Calculated properties

Task: estimate the DFT (PBE) result for hexagonal NbB2 in P6/mmm (lattice fixed to that of MoB2).
Answer: electronic DOS in a window of about ±0.2 eV centered on the Fermi energy 0.334 states/eV per atom and mean Fermi speed 8.533 10⁵ m/s